## CoLaSeO<sub>6</sub> in No. 149
r²SCAN+U shifted to the HSE06 gap results
direct absorption onset at α = 1 μm⁻¹: 4.52 eV
calculated offset of the absorption onset above the band gap: 0.20 eV
direct absorption onset at α = 10 μm⁻¹: 4.77 eV
absorption coefficient at 589 nm from direct transitions: 0.00 per μm
limiting efficiency of a 0.5-micrometre-thick solar cell based on the direct absorption spectrum: 0.0 %

## C14H9ClN2O2S in P-1
r²SCAN+rVV10 shifted to the HSE06 gap results
direct absorption onset at α = 1 μm⁻¹: 3.02 eV
calculated offset of the absorption onset above the band gap: 0.01 eV
direct absorption onset at α = 10 μm⁻¹: 3.71 eV
absorption coefficient at 589 nm from direct transitions: 0.00 per μm
limiting efficiency of a 0.5-micrometre-thick solar cell based on the direct absorption spectrum: 4.2 %

## Rb<sub>2</sub>Ge<sub>3</sub>Br<sub>8</sub> in No. 12
r²SCAN+rVV10 shifted to the HSE06 gap results
direct absorption onset at α = 1 μm⁻¹: 3.80 eV
calculated offset of the absorption onset above the band gap: 0.38 eV
direct absorption onset at α = 10 μm⁻¹: 3.94 eV
absorption coefficient at 589 nm from direct transitions: 0.00 per μm
limiting efficiency of a 0.5-micrometre-thick solar cell based on the direct absorption spectrum: 0.5 %

## MgC<sub>2</sub>O<sub>4</sub> in No. 14
r²SCAN shifted to the HSE06 gap results
direct absorption onset at α = 1 μm⁻¹: 5.32 eV
calculated offset of the absorption onset above the band gap: 0.03 eV
direct absorption onset at α = 10 μm⁻¹: 5.98 eV
absorption coefficient at 589 nm from direct transitions: 0.00 per μm
limiting efficiency of a 0.5-micrometre-thick solar cell based on the direct absorption spectrum: 0.0 %

## Pb<sub>3</sub>TeO<sub>6</sub> in No. 148
r²SCAN shifted to the HSE06 gap results
direct absorption onset at α = 1 μm⁻¹: 3.35 eV
calculated offset of the absorption onset above the band gap: 0.19 eV
direct absorption onset at α = 10 μm⁻¹: 3.42 eV
absorption coefficient at 589 nm from direct transitions: 0.00 per μm
limiting efficiency of a 0.5-micrometre-thick solar cell based on the direct absorption spectrum: 1.8 %

## BiSbF8 in P21/m
r²SCAN+rVV10 shifted to the HSE06 gap results
direct absorption onset at α = 1 μm⁻¹: 5.62 eV
calculated offset of the absorption onset above the band gap: 0.43 eV
direct absorption onset at α = 10 μm⁻¹: 6.19 eV
absorption coefficient at 589 nm from direct transitions: 0.00 per μm
limiting efficiency of a 0.5-micrometre-thick solar cell based on the direct absorption spectrum: 0.0 %

## SrSiB<sub>2</sub>O<sub>6</sub> in No. 148
r²SCAN shifted to the HSE06 gap results
direct absorption onset at α = 1 μm⁻¹: 7.88 eV
calculated offset of the absorption onset above the band gap: 0.37 eV
direct absorption onset at α = 10 μm⁻¹: 8.17 eV
absorption coefficient at 589 nm from direct transitions: 0.00 per μm
limiting efficiency of a 0.5-micrometre-thick solar cell based on the direct absorption spectrum: 0.0 %

## CdI2-type MgI2 in P-3m1
r²SCAN shifted to the HSE06 gap + spin-orbit coupling results
direct absorption onset at α = 1 μm⁻¹: 4.48 eV
calculated offset of the absorption onset above the band gap: 0.35 eV
direct absorption onset at α = 10 μm⁻¹: 5.09 eV
absorption coefficient at 589 nm from direct transitions: 0.00 per μm
limiting efficiency of a 0.5-micrometre-thick solar cell based on the direct absorption spectrum: 0.0 %

## Mg2CdS3 in Fdd2
r²SCAN shifted to the HSE06 gap results
direct absorption onset at α = 1 μm⁻¹: 3.60 eV
calculated offset of the absorption onset above the band gap: 0.03 eV
direct absorption onset at α = 10 μm⁻¹: 4.46 eV
absorption coefficient at 589 nm from direct transitions: 0.00 per μm
limiting efficiency of a 0.5-micrometre-thick solar cell based on the direct absorption spectrum: 0.9 %

## ScInCrCl<sub>6</sub> (scandium indium chromium chloride) in No. 5
r²SCAN+U+rVV10 shifted to the HSE06 gap results
direct absorption onset at α = 1 μm⁻¹: 3.13 eV
calculated offset of the absorption onset above the band gap: 0.10 eV
direct absorption onset at α = 10 μm⁻¹: 4.48 eV
absorption coefficient at 589 nm from direct transitions: 0.00 per μm
limiting efficiency of a 0.5-micrometre-thick solar cell based on the direct absorption spectrum: 1.7 %

## C<sub>7</sub>H<sub>5</sub>BrN<sub>2</sub> in No. 14
r²SCAN+rVV10 shifted to the HSE06 gap results
direct absorption onset at α = 1 μm⁻¹: 4.04 eV
calculated offset of the absorption onset above the band gap: 0.06 eV
direct absorption onset at α = 10 μm⁻¹: 4.10 eV
absorption coefficient at 589 nm from direct transitions: 0.00 per μm
limiting efficiency of a 0.5-micrometre-thick solar cell based on the direct absorption spectrum: 0.0 %

## NH4NiPO4·6H2O in Pmn21
r²SCAN+U+rVV10 shifted to the HSE06 gap results
direct absorption onset at α = 1 μm⁻¹: 6.48 eV
calculated offset of the absorption onset above the band gap: 0.29 eV
direct absorption onset at α = 10 μm⁻¹: 7.96 eV
absorption coefficient at 589 nm from direct transitions: 0.00 per μm
limiting efficiency of a 0.5-micrometre-thick solar cell based on the direct absorption spectrum: 0.0 %

## Na<sub>2</sub>BrCl in No. 166
r²SCAN shifted to the HSE06 gap results
direct absorption onset at α = 1 μm⁻¹: 5.57 eV
calculated offset of the absorption onset above the band gap: 0.05 eV
direct absorption onset at α = 10 μm⁻¹: 6.70 eV
absorption coefficient at 589 nm from direct transitions: 0.00 per μm
limiting efficiency of a 0.5-micrometre-thick solar cell based on the direct absorption spectrum: 0.0 %

## C9H14ClNO4 in P-1
r²SCAN+rVV10 shifted to the HSE06 gap results
direct absorption onset at α = 1 μm⁻¹: 5.54 eV
calculated offset of the absorption onset above the band gap: 0.11 eV
direct absorption onset at α = 10 μm⁻¹: 5.54 eV
absorption coefficient at 589 nm from direct transitions: 0.00 per μm
limiting efficiency of a 0.5-micrometre-thick solar cell based on the direct absorption spectrum: 0.0 %

## C<sub>9</sub>H<sub>12</sub>Cl<sub>2</sub>N<sub>4</sub> in No. 2
r²SCAN+rVV10 shifted to the HSE06 gap results
direct absorption onset at α = 1 μm⁻¹: 4.78 eV
calculated offset of the absorption onset above the band gap: 0.13 eV
direct absorption onset at α = 10 μm⁻¹: 5.25 eV
absorption coefficient at 589 nm from direct transitions: 0.00 per μm
limiting efficiency of a 0.5-micrometre-thick solar cell based on the direct absorption spectrum: 0.0 %

## MnCs<sub>2</sub>I<sub>2</sub>Cl<sub>2</sub> in No. 12
r²SCAN+U+rVV10 shifted to the HSE06 gap results
direct absorption onset at α = 1 μm⁻¹: 4.75 eV
calculated offset of the absorption onset above the band gap: 0.27 eV
direct absorption onset at α = 10 μm⁻¹: 5.24 eV
absorption coefficient at 589 nm from direct transitions: 0.00 per μm
limiting efficiency of a 0.5-micrometre-thick solar cell based on the direct absorption spectrum: 0.0 %

## Nd4Si3S12 in R3c
r²SCAN shifted to the HSE06 gap results
remark: 4f levels left out
direct absorption onset at α = 1 μm⁻¹: 3.36 eV
calculated offset of the absorption onset above the band gap: 0.35 eV
direct absorption onset at α = 10 μm⁻¹: 3.92 eV
absorption coefficient at 589 nm from direct transitions: 0.00 per μm
limiting efficiency of a 0.5-micrometre-thick solar cell based on the direct absorption spectrum: 2.1 %

## TlRbClF in No. 156
r²SCAN+rVV10 shifted to the HSE06 gap results
direct absorption onset at α = 1 μm⁻¹: 4.74 eV
calculated offset of the absorption onset above the band gap: 0.09 eV
direct absorption onset at α = 10 μm⁻¹: 4.82 eV
absorption coefficient at 589 nm from direct transitions: 0.00 per μm
limiting efficiency of a 0.5-micrometre-thick solar cell based on the direct absorption spectrum: 0.0 %

## RbAlTiO4 in Pna21
r²SCAN shifted to the HSE06 gap results
direct absorption onset at α = 1 μm⁻¹: 6.23 eV
calculated offset of the absorption onset above the band gap: 0.09 eV
direct absorption onset at α = 10 μm⁻¹: 6.31 eV
absorption coefficient at 589 nm from direct transitions: 0.00 per μm
limiting efficiency of a 0.5-micrometre-thick solar cell based on the direct absorption spectrum: 0.0 %

## C<sub>14</sub>H<sub>18</sub>N<sub>2</sub>OS in No. 2
r²SCAN+rVV10 shifted to the HSE06 gap results
direct absorption onset at α = 1 μm⁻¹: 4.34 eV
calculated offset of the absorption onset above the band gap: 0.10 eV
direct absorption onset at α = 10 μm⁻¹: 4.36 eV
absorption coefficient at 589 nm from direct transitions: 0.00 per μm
limiting efficiency of a 0.5-micrometre-thick solar cell based on the direct absorption spectrum: 0.0 %

## hexagonal YO<sub>3</sub>H<sub>3</sub> in No. 176
r²SCAN shifted to the HSE06 gap results
direct absorption onset at α = 1 μm⁻¹: 5.61 eV
calculated offset of the absorption onset above the band gap: 0.06 eV
direct absorption onset at α = 10 μm⁻¹: 6.63 eV
absorption coefficient at 589 nm from direct transitions: 0.00 per μm
limiting efficiency of a 0.5-micrometre-thick solar cell based on the direct absorption spectrum: 0.0 %

## ThRb<sub>2</sub>Br<sub>5</sub>Cl in No. 107
r²SCAN+rVV10 shifted to the HSE06 gap results
direct absorption onset at α = 1 μm⁻¹: 5.50 eV
calculated offset of the absorption onset above the band gap: 0.26 eV
direct absorption onset at α = 10 μm⁻¹: 5.58 eV
absorption coefficient at 589 nm from direct transitions: 0.00 per μm
limiting efficiency of a 0.5-micrometre-thick solar cell based on the direct absorption spectrum: 0.0 %

## SmPtF<sub>7</sub> (samarium platinum fluoride) in No. 14
r²SCAN shifted to the HSE06 gap results
remark: 4f levels left out
direct absorption onset at α = 1 μm⁻¹: 4.89 eV
calculated offset of the absorption onset above the band gap: 0.19 eV
direct absorption onset at α = 10 μm⁻¹: 7.10 eV
absorption coefficient at 589 nm from direct transitions: 0.00 per μm
limiting efficiency of a 0.5-micrometre-thick solar cell based on the direct absorption spectrum: 0.0 %

## PaScGe<sub>2</sub>O<sub>8</sub> in No. 119
r²SCAN shifted to the HSE06 gap results
direct absorption onset at α = 1 μm⁻¹: 5.14 eV
calculated offset of the absorption onset above the band gap: 0.03 eV
direct absorption onset at α = 10 μm⁻¹: 5.22 eV
absorption coefficient at 589 nm from direct transitions: 0.00 per μm
limiting efficiency of a 0.5-micrometre-thick solar cell based on the direct absorption spectrum: 0.0 %

## NaNpTiO<sub>6</sub> (sodium neptunium titanium oxide) in No. 163
r²SCAN shifted to the HSE06 gap results
direct absorption onset at α = 1 μm⁻¹: 3.11 eV
calculated offset of the absorption onset above the band gap: 0.06 eV
direct absorption onset at α = 10 μm⁻¹: 3.93 eV
absorption coefficient at 589 nm from direct transitions: 0.00 per μm
limiting efficiency of a 0.5-micrometre-thick solar cell based on the direct absorption spectrum: 2.8 %

## FeY<sub>6</sub>Si<sub>2</sub>S<sub>14</sub> in No. 143
r²SCAN shifted to the HSE06 gap results
direct absorption onset at α = 1 μm⁻¹: 3.47 eV
calculated offset of the absorption onset above the band gap: 0.67 eV
direct absorption onset at α = 10 μm⁻¹: 4.13 eV
absorption coefficient at 589 nm from direct transitions: 0.00 per μm
limiting efficiency of a 0.5-micrometre-thick solar cell based on the direct absorption spectrum: 1.7 %

## BaZnCl<sub>4</sub> (barium zinc chloride) in No. 60
r²SCAN+rVV10 shifted to the HSE06 gap results
direct absorption onset at α = 1 μm⁻¹: 6.31 eV
calculated offset of the absorption onset above the band gap: 0.06 eV
direct absorption onset at α = 10 μm⁻¹: 6.79 eV
absorption coefficient at 589 nm from direct transitions: 0.00 per μm
limiting efficiency of a 0.5-micrometre-thick solar cell based on the direct absorption spectrum: 0.0 %

## CrF<sub>3</sub> (chromium fluoride) in No. 62
r²SCAN+U shifted to the HSE06 gap results
direct absorption onset at α = 1 μm⁻¹: 5.42 eV
calculated offset of the absorption onset above the band gap: 0.21 eV
direct absorption onset at α = 10 μm⁻¹: 6.84 eV
absorption coefficient at 589 nm from direct transitions: 0.00 per μm
limiting efficiency of a 0.5-micrometre-thick solar cell based on the direct absorption spectrum: 0.0 %

## E-type Eu<sub>2</sub>Si<sub>2</sub>O<sub>7</sub> in No. 62
r²SCAN shifted to the HSE06 gap results
direct absorption onset at α = 1 μm⁻¹: 3.42 eV
calculated offset of the absorption onset above the band gap: 0.05 eV
direct absorption onset at α = 10 μm⁻¹: 3.70 eV
absorption coefficient at 589 nm from direct transitions: 0.00 per μm
limiting efficiency of a 0.5-micrometre-thick solar cell based on the direct absorption spectrum: 1.6 %

## Li3SbO4 in P2/c
r²SCAN shifted to the HSE06 gap results
direct absorption onset at α = 1 μm⁻¹: 5.44 eV
calculated offset of the absorption onset above the band gap: 0.30 eV
direct absorption onset at α = 10 μm⁻¹: 5.81 eV
absorption coefficient at 589 nm from direct transitions: 0.00 per μm
limiting efficiency of a 0.5-micrometre-thick solar cell based on the direct absorption spectrum: 0.0 %

## CrSbF<sub>10</sub> in No. 14
r²SCAN+U+rVV10 shifted to the HSE06 gap results
direct absorption onset at α = 1 μm⁻¹: 3.62 eV
calculated offset of the absorption onset above the band gap: 0.49 eV
direct absorption onset at α = 10 μm⁻¹: 5.04 eV
absorption coefficient at 589 nm from direct transitions: 0.00 per μm
limiting efficiency of a 0.5-micrometre-thick solar cell based on the direct absorption spectrum: 0.8 %

## KLiPbO2 in C2/m
r²SCAN+rVV10 shifted to the HSE06 gap results
direct absorption onset at α = 1 μm⁻¹: 3.57 eV
calculated offset of the absorption onset above the band gap: 0.22 eV
direct absorption onset at α = 10 μm⁻¹: 3.66 eV
absorption coefficient at 589 nm from direct transitions: 0.00 per μm
limiting efficiency of a 0.5-micrometre-thick solar cell based on the direct absorption spectrum: 0.9 %